Sr$_2$PdNi$_3$As$_4$ (space group #115), As$_{i}$ (q = 0), 30-atom cell, chemical potentials of the pure elements; PET-OMat-S (machine-learned potential); ΔE$_f$ 1.95 eV
YCu$_6$Ga$_6$ (space group #12), v$_{Cu}$ (q = 0) (site 2 of 2), 26-atom cell, chemical potentials of the pure elements; HSE06 (remark: doubtful: it includes the strain energy of another functional's geometry); ΔE$_f$ 0.92 eV
ordered In0.2Ga0.2Al0.6Sb (space group Imm2), neutral In antisite on the Al site (In_{Al}) (site 3 of 3), 50-atom cell, from the pure elements; PET-OMat-S+D3(BJ) (machine-learned potential); ΔE$_f$ 0.09 eV
Cd$_3$Zn$_4$Te$_7$ (space group #160), v$_{Cd}$ (q = 0) (site 3 of 3), 42-atom cell, chemical potentials of the pure elements; HSE06 (remark: doubtful: it includes the strain energy of another functional's geometry); ΔE$_f$ 3.04 eV